Computed values

With scalar-relativistic r2SCAN, we obtain for a single gas-phase pair of neutral In and Sb atoms (lowest-energy spin-unrestricted solution found) an expectation value of the total spin-squared operator S² at r = 0.35 Å of 0.00, an expectation value of the total spin-squared operator S² at r = 0.4 Å of 0.00, an expectation value of the total spin-squared operator S² at r = 0.45 Å of 0.00, an expectation value of the total spin-squared operator S² at r = 0.5 Å of 2.01, an expectation value of the total spin-squared operator S² at r = 0.6 Å of 2.00 and an expectation value of the total spin-squared operator S² at r = 0.7 Å of 2.01. With scalar-relativistic r2SCAN, we obtain for an isolated pair of neutral Sn and Bi atoms (lowest electronic state found, spin-unrestricted) an expectation value of the total spin-squared operator S² at r = 0.4 Å of 3.76, an expectation value of the total spin-squared operator S² at r = 0.45 Å of 3.76, an expectation value of the total spin-squared operator S² at r = 0.5 Å of 0.75, an expectation value of the total spin-squared operator S² at r = 0.6 Å of 3.76, an expectation value of the total spin-squared operator S² at r = 0.7 Å of 3.76 and an expectation value of the total spin-squared operator S² at r = 0.8 Å of 3.76. Calculations on a single gas-phase pair of neutral Ar and Nb atoms (lowest-energy spin-unrestricted solution found) with scalar-relativistic r2SCAN yield an expectation value of the total spin-squared operator S² at r = 1.2 Å of 8.76, an expectation value of the total spin-squared operator S² at r = 1.3 Å of 3.76, an expectation value of the total spin-squared operator S² at r = 1.4 Å of 8.75, an expectation value of the total spin-squared operator S² at r = 1.5 Å of 8.75, an expectation value of the total spin-squared operator S² at r = 1.6 Å of 8.76 and an expectation value of the total spin-squared operator S² at r = 1.8 Å of 8.75. Calculations on a single gas-phase pair of neutral Zn and Tl atoms (lowest-energy spin-unrestricted solution found) with scalar-relativistic r2SCAN yield an expectation value of the total spin-squared operator S² at r = 0.35 Å of 3.77, an expectation value of the total spin-squared operator S² at r = 0.4 Å of 1.18, an expectation value of the total spin-squared operator S² at r = 0.45 Å of 0.77, an expectation value of the total spin-squared operator S² at r = 0.5 Å of 0.76, an expectation value of the total spin-squared operator S² at r = 0.6 Å of 0.76 and an expectation value of the total spin-squared operator S² at r = 0.7 Å of 0.76. With scalar-relativistic r2SCAN, we obtain for a single gas-phase pair of neutral Nb and I atoms (lowest-energy spin-unrestricted solution found) an expectation value of the total spin-squared operator S² at r = 0.35 Å of 2.01, an expectation value of the total spin-squared operator S² at r = 0.4 Å of 2.01, an expectation value of the total spin-squared operator S² at r = 0.45 Å of 2.04, an expectation value of the total spin-squared operator S² at r = 0.5 Å of 12.02, an expectation value of the total spin-squared operator S² at r = 0.6 Å of 1.03 and an expectation value of the total spin-squared operator S² at r = 0.7 Å of 0.00. Calculations on a single gas-phase pair of neutral As and Sr atoms (lowest-energy spin-unrestricted solution found) with scalar-relativistic r2SCAN yield an expectation value of the total spin-squared operator S² at r = 0.3 Å of 0.75, an expectation value of the total spin-squared operator S² at r = 0.35 Å of 0.75, an expectation value of the total spin-squared operator S² at r = 0.4 Å of 1.32, an expectation value of the total spin-squared operator S² at r = 0.45 Å of 0.75, an expectation value of the total spin-squared operator S² at r = 0.5 Å of 0.75 and an expectation value of the total spin-squared operator S² at r = 0.6 Å of 3.76. With scalar-relativistic r2SCAN, we obtain for a single gas-phase pair of neutral H and Pt atoms (lowest-energy spin-unrestricted solution found) an expectation value of the total spin-squared operator S² at r = 0.07 Å of 0.75, an expectation value of the total spin-squared operator S² at r = 0.1 Å of 0.75, an expectation value of the total spin-squared operator S² at r = 0.125 Å of 0.75, an expectation value of the total spin-squared operator S² at r = 0.15 Å of 0.75, an expectation value of the total spin-squared operator S² at r = 0.2 Å of 0.75 and an expectation value of the total spin-squared operator S² at r = 0.25 Å of 0.75. With scalar-relativistic r2SCAN, we obtain for a single gas-phase pair of neutral Nb and Ag atoms (lowest-energy spin-unrestricted solution found) an expectation value of the total spin-squared operator S² at r = 0.3 Å of 0.00, an expectation value of the total spin-squared operator S² at r = 0.35 Å of 6.01, an expectation value of the total spin-squared operator S² at r = 0.4 Å of 0.00, an expectation value of the total spin-squared operator S² at r = 0.45 Å of 2.23, an expectation value of the total spin-squared operator S² at r = 0.5 Å of 12 and an expectation value of the total spin-squared operator S² at r = 0.6 Å of 6.02. Calculations on an isolated pair of neutral H and Ne atoms (lowest electronic state found, spin-unrestricted) with scalar-relativistic r2SCAN yield an expectation value of the total spin-squared operator S² at r = 1.2 Å of 0.75, an expectation value of the total spin-squared operator S² at r = 1.3 Å of 0.75, an expectation value of the total spin-squared operator S² at r = 1.4 Å of 0.75, an expectation value of the total spin-squared operator S² at r = 1.5 Å of 0.75, an expectation value of the total spin-squared operator S² at r = 1.6 Å of 0.75 and an expectation value of the total spin-squared operator S² at r = 1.8 Å of 0.75. Calculations on a single gas-phase pair of neutral N and Mo atoms (lowest-energy spin-unrestricted solution found) with scalar-relativistic r2SCAN yield an expectation value of the total spin-squared operator S² at r = 0.15 Å of 0.75, an expectation value of the total spin-squared operator S² at r = 0.2 Å of 0.75, an expectation value of the total spin-squared operator S² at r = 0.25 Å of 0.75, an expectation value of the total spin-squared operator S² at r = 0.3 Å of 0.75, an expectation value of the total spin-squared operator S² at r = 0.35 Å of 0.75 and an expectation value of the total spin-squared operator S² at r = 0.4 Å of 0.75. With scalar-relativistic r2SCAN, we obtain for a single gas-phase pair of neutral Ni and Mo atoms (lowest-energy spin-unrestricted solution found) an expectation value of the total spin-squared operator S² at r = 2 Å of 6.29 and an expectation value of the total spin-squared operator S² at r = 2.2 Å of 6.73. With scalar-relativistic r2SCAN, we obtain for a single gas-phase pair of neutral Cr and Te atoms (lowest-energy spin-unrestricted solution found) an expectation value of the total spin-squared operator S² at r = 1.3 Å of 12.02, an expectation value of the total spin-squared operator S² at r = 1.4 Å of 12.02, an expectation value of the total spin-squared operator S² at r = 1.5 Å of 12.02, an expectation value of the total spin-squared operator S² at r = 1.6 Å of 6.11, an expectation value of the total spin-squared operator S² at r = 1.8 Å of 6.17 and an expectation value of the total spin-squared operator S² at r = 2 Å of 6.29. With scalar-relativistic r2SCAN, we obtain for a single gas-phase pair of neutral Rb and Sr atoms (lowest-energy spin-unrestricted solution found) an expectation value of the total spin-squared operator S² at r = 2.2 Å of 0.84, an expectation value of the total spin-squared operator S² at r = 2.4 Å of 0.88, an expectation value of the total spin-squared operator S² at r = 2.6 Å of 0.91, an expectation value of the total spin-squared operator S² at r = 2.8 Å of 0.92, an expectation value of the total spin-squared operator S² at r = 3 Å of 0.93 and an expectation value of the total spin-squared operator S² at r = 3.25 Å of 0.94. With scalar-relativistic r2SCAN, we obtain for a single gas-phase pair of neutral Cd and Ba atoms (lowest-energy spin-unrestricted solution found) an expectation value of the total spin-squared operator S² at r = 2.4 Å of 2.02, an expectation value of the total spin-squared operator S² at r = 2.6 Å of 2.01, an expectation value of the total spin-squared operator S² at r = 2.8 Å of 2.01, an expectation value of the total spin-squared operator S² at r = 3 Å of 2.01, an expectation value of the total spin-squared operator S² at r = 3.25 Å of 2.01 and an expectation value of the total spin-squared operator S² at r = 3.5 Å of 0.55. Calculations on an isolated pair of neutral Cu and Ru atoms (lowest electronic state found, spin-unrestricted) with scalar-relativistic r2SCAN yield an expectation value of the total spin-squared operator S² at r = 0.3 Å of 0.76, an expectation value of the total spin-squared operator S² at r = 0.35 Å of 0.76, an expectation value of the total spin-squared operator S² at r = 0.4 Å of 0.76, an expectation value of the total spin-squared operator S² at r = 0.45 Å of 0.76, an expectation value of the total spin-squared operator S² at r = 0.5 Å of 0.76 and an expectation value of the total spin-squared operator S² at r = 0.6 Å of 0.76. Calculations on an isolated pair of neutral Sr and I atoms (lowest electronic state found, spin-unrestricted) with scalar-relativistic r2SCAN yield an expectation value of the total spin-squared operator S² at r = 0.35 Å of 3.76, an expectation value of the total spin-squared operator S² at r = 0.4 Å of 0.75, an expectation value of the total spin-squared operator S² at r = 0.45 Å of 0.75, an expectation value of the total spin-squared operator S² at r = 0.5 Å of 8.76, an expectation value of the total spin-squared operator S² at r = 0.6 Å of 0.76 and an expectation value of the total spin-squared operator S² at r = 0.7 Å of 0.75.